Simulation summary

beta-Si3N4, nitrogen vacancy, nitrogen site having 3 silicon neighbours, mean distance 1.73 Å, excess of spin-up over spin-down worth 0 μB at charge +1 and 1 μB at charge 0 by DD-r2SCAN (remark: such values missed their lab check) → Franck–Condon shift d_FC in charge state +1, from the geometry of charge state 0 1.06 eV, Huang–Rhys factor S for relaxation in charge state +1 from the geometry of charge state 0 26, effective phonon energy at charge +1, +1/0 configuration coordinate 35 meV, Franck–Condon shift d_FC in charge state 0, from the geometry of charge state +1 1.18 eV, Huang–Rhys factor S for relaxation in charge state 0 from the geometry of charge state +1 25, effective phonon energy at charge 0, +1/0 configuration coordinate 42 meV